{"formula": "beta-silicon nitride", "case": "silicon on the nitrogen site, charge +2, spin 1/2, on the N site with 3 Si at a mean 1.73 Å, about C1 symmetry, nucleus: N with 3 Si at 1.71 to 1.74 Å, 2.97 Å from the atom with the most spin", "xc": "r2SCAN on HSE06 geometries", "remark": "in a test radical the isotropic part was over 25% off the all-electron value", "isotropic part of the nitrogen-14 hyperfine tensor [MHz]": 14.0, "axial part b of the ¹⁴N hyperfine interaction (A∥ = a_iso + 2b) [MHz]": 4.16}
{"formula": "gaseous Pt(dmamp)2", "case": "dmamp: 1-dimethylamino-2-methyl-2-propoxo", "xc": "ωB97M-V//PBE0-D3(BJ)", "ground-state spin multiplicity": 1}
{"formula": "surface reaction HN(CH3)2* → CH3NHCH2* + H* on the Si-terminated MnP-type RhSi(011) surface (axes b < a < c)", "xc": "r2SCAN+rVV10//rev-vdW-DF2", "remark": "the same calculation in rev-vdW-DF2 missed its lab check", "activation energy (Ea) relative to the adsorbed reactant state [eV]": 1.51, "transition-state energy referenced to the vapor-phase reactant [eV]": -0.28}
{"formula": "reaction Co(acac)2(g) + 2 SiH4(g) → CoSi2(s) + 3 C2H2(g) + 4 CO(g) + 8 H2(g)", "case": "acac: acetylacetonate", "xc": "r2SCAN+rVV10//rev-vdW-DF2", "remark": "this method missed its lab check, putting depositions too far uphill", "ΔE_elec of reaction [eV]": 13.01, "reaction free energy at 200 °C with each gas at 1 bar [eV]": 3.54, "reaction free energy at 300 °C with each gas at 1 bar [eV]": 1.88, "reaction free energy at 400 °C with each gas at 1 bar [eV]": 0.21}
{"formula": "the gas-phase dissociation MoOCl(NEt2)⁺ → MoOCl + NEt2⁺ (rearranged)", "xc": "ωB97M-V//ωB97X-D3(BJ)", "remark": "not checked against measurements", "dissociation energy D_0 [eV]": 1.07}
{"formula": "nickel monosilicide (NiSi)", "sg": "Pnma", "case": "N trapped at a vacancy of Si, 2 Si and 2 Ni around N, one Ni hop giving V_Ni + Ni_Si, vacancy E_f included, N uptake from NH3 with H2 evolution, removed Si relative to its elemental phase", "xc": "r2SCAN+rVV10 on rescaled r2SCAN geometries", "remark": "not checked against measurements", "solution energy without ZPE correction [eV]": 3.85, "E_sol incl. r2SCAN ZPE [eV]": 3.45}
{"formula": "splitting of adsorbed CH3I into adsorbed CH3 and one iodine adatom on the silicon-terminated (210) face of TiSi (axis lengths b < c < a)", "xc": "optB88-vdW//rev-vdW-DF2", "remark": "the same calculation in rev-vdW-DF2 missed its lab check", "activation energy (Ea) relative to the adsorbed reactant state [eV]": 0.71, "transition-state energy referenced to the vapor-phase reactant [eV]": -0.25}
{"formula": "hydroxylated wurtzite ZnO(0001) bearing 5.6 μ-OH per nm², after F replaced 5.5 OH per nm²", "case": "removal of one surface atom as ZnF2(g), in-plane supercell area: 1.08 nm2", "xc": "RPBE//r2SCAN+rVV10", "remark": "not checked against measurements; an upper bound; the polar slab has an unscreened field", "removal energy at the easiest site found, with any ligands taken from the surface [eV]": 2.58}
{"formula": "amorphous SiO2 with 4.1 OH groups/nm²", "case": "O atom (in a molecule with no bond to the surface; bonded to C and Si; accepting an H bond from O) of intact adsorbed (3-aminopropyl)triethoxysilane, coverage = 0.69/nm2", "xc": "r2SCAN on r2SCAN+rVV10 geometries", "remark": "one small patch, and a learned potential made the glass; the surface is metastable, as it has a lower form", "initial-state Bader charge of O (no core hole) [e]": -1.39, "net Bader charge of the core-ionized oxygen atom, core-hole charge included [e]": -0.80, "Bader electron gain ΔN of the adsorbate in response to core ionization (overestimates the transferred charge)": 0.07}
{"formula": "C(0001) (graphite)", "case": "one impact of a neutral 14 eV Ar atom, 60° off-normal incidence, aimed along a line 1.74 Å from one top-layer C atom and 1.03 Å from another, substrate temperature 0 K, at the instant of maximum force on the projectile", "xc": "r2SCAN meta-GGA", "remark": "not checked against measurements; one trajectory, not a mean", "system potential energy measured from that of the unperturbed target and the free projectile [eV]": 2.52}
{"formula": "gas-phase reaction Ta(NMe2)5 + NH3 → Ta(NH2)(NMe2)4 + HNMe2", "xc": "transition-state theory on r2SCAN-D4//PBE0-D3(BJ)", "remark": "not checked against measurements; the barrier from the reactants' complex may be much higher", "log10 of the effective first-order rate constant in s⁻¹ for 100 Pa of coreactant at 200 °C": -0.7, "log10 of the effective first-order rate constant in s⁻¹ for 100 Pa of coreactant at 300 °C": -0.3, "log10 of the effective first-order rate constant in s⁻¹ for 100 Pa of coreactant at 400 °C": 0.0}
{"formula": "α-alumina", "sg": "R-3c", "case": "carbon substitutional on aluminum, charge 0, spin 1/2, about C3 symmetry, nucleus: C with 3 O at 1.40 Å, part of the defect and with the most spin", "xc": "PBEsol on HSE06 geometries", "A_iso(¹³C) [MHz]": 492, "axial component b of the carbon-13 hyperfine tensor (A∥ = a + 2b) [MHz]": 75.7, "net unpaired spin inside the atomic Voronoi polyhedron [electrons]": 0.666}
{"formula": "extra K atom in FSG dielectric (SiOF) (7% F)", "case": "net charge +1, Fermi energy at midgap, cell average over ground-state sites", "xc": "r2SCAN meta-GGA", "remark": "not checked against measurements; the glass is a bond-switching model", "solution energy with respect to elemental bulk K [eV]": -2.55, "incorporation energy relative to an isolated K atom [eV]": -3.40}
{"formula": "prereaction complex for the Si(CH3)3(OOSi(OSiH3)3) + CH3OH channel of the gas-phase Si(CH3)3(OCH3) + Si(OOH)(OSiH3)3 reaction", "case": "singlet; second reactant: a molecular model of a hydroperoxide; surface modeled: silica", "xc": "ωB97X-D3(BJ)", "distance between the Si and O atoms whose bond is broken in the reaction [Å]": 1.69, "MBO of the Si–O bond that breaks in the reaction": 0.94, "distance between the H and O atoms whose bond is broken in the reaction [Å]": 0.99, "MBO of the H–O bond that breaks in the reaction": 0.92, "separation of the silicon and oxygen atoms between which the reaction forms a bond [Å]": 3.94, "MBO of the Si–O bond that forms in the reaction": 0.00}
{"formula": "bare RuAl(110)", "case": "Cl atom (bonded to Ta, and to Ru of the surface; one of 4 alike) of intact adsorbed TaCl5, coverage 1.00 per nm²", "xc": "r2SCAN+rVV10", "remark": "at best metastable, as a reacted form is lower", "length of the Cl–Ta bond [Å]": 2.42, "bond length between adsorbate Cl and surface Ru [Å]": 2.40, "height relative to the topmost heavy atom of the surface before adsorption [Å]": 2.5}
{"formula": "HfSiO4", "sg": "I41/amd", "case": "N on O's site next to N on O's site, charge 0, atom: Hf with 2 N at 2.06 to 2.23 Å and 6 O at 2.08 to 2.40 Å, 2.1 Å from the defect", "xc": "r2SCAN meta-GGA", "ground-state partial charge on hafnium from Bader analysis [e]": 2.61, "shift in the QTAIM atomic charge of Hf from its value in the defect-free crystal [e]": -0.13}
{"formula": "clean Mo(110)", "case": "Si atom (in ClH2Si; bonded to 2 H and Cl, and to 3 Mo of the surface) of the adsorbed product of the step SiH2Cl2 → SiH2Cl* + Cl*, coverage = 0.89/nm2", "xc": "PBEsol ΔSCF on r2SCAN+rVV10 geometries", "remark": "its lab check passed, but had no case like this; the product may have lower forms", "Si 2p3/2 binding energy (referenced to the Fermi level, calibrated to one measured line) [eV]": 100.41}
{"formula": "NiAs-type SnCu", "xc": "r2SCAN + Boltzmann transport with electron-phonon scattering", "remark": "this method missed its lab check", "electron-phonon resistivity at 295 K along [100] [μΩ-cm]": 5.36, "electrical resistivity due to phonon scattering at 295 K, current along c [μΩ-cm]": 7.14, "phonon-limited ρ (295 K, from direction-averaged σ) [μΩ-cm]": 5.85, "phonon-limited electron mean free path at 295 K, calculated as ρλ divided by the phonon-limited resistivity [nm]": 15.6}
{"formula": "monoclinic zirconia", "sg": "P21/c", "case": "cobalt substitutional on zirconium, spin-polarized, total moment 5 μB at charge state 0 and 4 μB at charge state -1", "xc": "r2SCAN meta-GGA", "remark": "the spin is unsure; such energies were too low in their lab check", "vertical transition energy for radiative electron capture, initial charge state 0 [eV]": 2.87}
{"formula": "Sc-doped tetragonal PbTiO3 (Sc on the Ti site at a head-to-tail 90° (101) domain wall)", "case": "q = -1, defect site (0.5, 0.5, 0.5) in the nonpolar parent cell, 89 Å² of wall per defect", "xc": "HSE06 on r2SCAN+rVV10 geometries", "remark": "not checked against measurements; the periodic cell distorts the wall's potential step; uncorrected for its images' field, which can attract the wall", "binding energy between defect and domain wall, Eb > 0 for attraction [eV]": 0.147, "abs(ΔE) between the two domains [eV]": 0.000}
{"formula": "aqueous conversion of [Hf(H2PO2)(OH)3(H2O)2] (distorted octahedral, singlet, ligand bound by 1 O) to [Hf(H2PO2)(OH)3(H2O)] (trigonal bipyramidal, singlet, ligand bound by 1 O)", "case": "balanced by liquid water; ligand, in any protonation state: hypophosphite", "xc": "PBE0-D3(BJ)/SMD//B3LYP-D4 with no outer waters", "remark": "not checked against measurements", "change in standard Gibbs free energy at 25 °C [kJ mol⁻¹]": 15.3}
{"formula": "wurtzite AlN", "sg": "P63mc", "case": "interstitial H, in its lowest form at each charge", "xc": "r2SCAN meta-GGA", "remark": "not checked against measurements", "defect relaxation volume in charge state +1 at EF = E_VBM [Å^3]": 5.5, "trace of the relaxation volume tensor for q = +1, EF at the CBM [Å^3]": 12.3, "dΔE_f/dε for (001) in-plane biaxial strain (positive in tension), q = +1, εF = 0 at the VBM [meV/%]": 6, "strain coefficient of the formation energy for uniaxial stress along [100], tension positive, charge state q = +1, EF = VBM [meV/%]": 2}
{"formula": "H atom loss from gaseous GaHI to form GaI", "xc": "B2GP-PLYP-D3(BJ)//ωB97X-D3(BJ)", "remark": "not checked against measurements", "BDE at 0 K [eV]": 0.98}
{"formula": "gas-phase reaction SiH3OCH(CH2N(CH3)2)(CH3) → CH3N(CH2)CH3 + SiH3OCHCH3", "xc": "CCSD(T)//PBE0-D3(BJ)", "remark": "not checked against measurements", "molar enthalpy of reaction at 298 K [kJ mol⁻¹]": 338.2}